{"compound": "HfMoGe", "space_group": "Pnma", "method": "r²SCAN+D3(BJ)", "cell volume per atom [A^3/atom]": 17}